First-principles data

Formula	Case	Functional	Remark	Apparent reaction barrier measured from the isolated neutral dangling bond and gaseous HF [eV]
threefold-coordinated In atom (two As neighbors, one O neighbor, one dangling bond) near the HfO2/In-terminated InAs(001) interface	0.3 Å into the InAs from interface 1, the upper cation-terminated (001) face of InAs against HfO2, total charge 0, reaction: among the atoms of In• + HF, a step that breaks As-In and F-H and forms As-H	DFT-r2SCAN	one path at one site in one model; a more direct path may be much lower; not checked against measurements	0.22